According to PBE, Cr2Ag10Al3 in Immm has a formation energy of 0.1 eV/atom.
According to PBEsol, Ge<sub>3</sub>Si<sub>5</sub> in Amm2, #38 has a formation energy of 0.0 eV/atom.
According to PBEsol, ZrSnS<sub>4</sub> in I-4, #82 has a formation energy of -0.7 eV/atom.
At the PBEsol level, a sheet of Ge4NH4Br shows a formation energy of 0.2 eV/atom.